Computed values

ZrTiSnTe₆ (P3m1); rVV10; formation enthalpy -0.50 eV per atom
YFe2Ga2C (P4/mmm); SCAN+rVV10 (remark: doubtful: it includes the strain energy of another functional's geometry); formation enthalpy -0.33 eV per atom